Computed values

At the Stillinger-Weber (force field) level, Cd3ZnSe4 (Pm) shows a bulk modulus of 57 GPa.